First-principles data

| crystal | space group | case | method | remark | result |
|---|---|---|---|---|---|
| monoclinic HfO2 | - | Nb(Hf)-Si(Hf) associate, charge -2, spin 1/2, about C1 symmetry, nucleus: Nb with 7 O at 2.09 to 2.30 Å, part of the defect and with the most spin | DD-PBE0 on HSE06 geometries | transition-metal guests' couplings missed their lab check; may be spin-contaminated; much of the isotropic part may be the PAW potential's error; the PAW potential put a test molecule's isotropic part far off; the orbital term is left out, and may be large | ⁹³Nb isotropic hyperfine coupling constant -500 MHz |
| rutile SnO2 | P42/mnm, no. 136 | In(Sn)-Nb(Sn) associate, charge +1, spin 1/2, about Cs symmetry, nucleus: Nb with 6 O at 1.90 to 2.05 Å, part of the defect, 5.02 Å from the atom with the most spin | PBEsol on HSE06 geometries | transition-metal guests' couplings missed their lab check | ⁹³Nb isotropic hyperfine coupling constant -1.12 MHz; anisotropic hyperfine constant b of ⁹³Nb (A∥ = a + 2b) 0.09 MHz |